{"formula": "3C-SiC", "sg": "F-43m, No. 216", "case": "Cl-for-C substitution (ClC), 3C, charge state +2, S = 1/2, approximately Td symmetry", "xc": "HSE06", "remark": "the cell is far too small for this state", "total spin population on the C atoms [electrons]": 0.19, "total spin population on the Cl atoms [electrons]": 0.01, "total spin population on the Si atoms [electrons]": 0.80}